Computed values

According to OFR2, tetragonal Ti$_6$CoAg in #139 has an electronic DOS in a window of about ±0.2 eV centered on the Fermi energy of 1.089 states/eV per atom. According to DFT (LDA), hexagonal SrAgSn in #187 has an electronic DOS in a window of about ±0.2 eV centered on the Fermi energy of 0.269 states/eV per atom.